Simulation summary

Compound, System, Functional, Remark, Result
hexagonal Rb3Bi, electron carriers, r2SCAN with spin–orbit coupling, "The undoped crystal's own electrons and holes change the coefficient by 10 μV/K or more up to 10¹⁸ per cm³ at 300 K, up to 10¹⁹ at 600 K and up to 10¹⁹ at 900 K, and the second set's often at heavier doping and lower temperature too. Those values hang on the overlap, and on giving electrons and holes the same relaxation time. r2SCAN can close a real gap. HSE06 gives these bands no gap", thermoelectric power at 900 K and a carrier density of 1e+18 cm⁻³ -80 μV K⁻¹; thermoelectric power at 900 K and a carrier density of 1e+19 cm⁻³ -81 μV K⁻¹; thermoelectric power at 900 K and a carrier density of 1e+20 cm⁻³ -73 μV K⁻¹
olivine-type Ca2SiS4, electron carriers, HSE06 with spin–orbit coupling, -, thermoelectric power at 900 K and a carrier density of 1e+18 cm⁻³ -681 μV K⁻¹; thermoelectric power at 900 K and a carrier density of 1e+19 cm⁻³ -482 μV K⁻¹; thermoelectric power at 900 K and a carrier density of 1e+20 cm⁻³ -285 μV K⁻¹; thermoelectric power at 900 K and a carrier density of 1e+21 cm⁻³ -106 μV K⁻¹